r2SCAN predicts that recoil-free γ-ray resonance absorption by antimony-121 in tetragonal Sr2Ni4SbAs3 (P-4m2, No. 115) has a Sb isomer shift δ (vs. InSb) of 0.30 mm/s, a Sb quadrupole coupling constant of 10.46 mm/s, a principal component of the electric field gradient at the antimony site of -23.8 ×10²¹ V/m² and an EFG asymmetry (Sb) of 0.00.
r2SCAN predicts that recoil-free γ-ray resonance absorption by antimony-121 in trigonal Ag6SbO6 (P-31c, No. 163) has a Sb isomer shift δ (vs. InSb) of 7.19 mm/s, a Sb quadrupole coupling constant of 0.41 mm/s, a principal component of the electric field gradient at the antimony site of -0.93 ×10²¹ V/m² and an EFG asymmetry (Sb) of 0.00.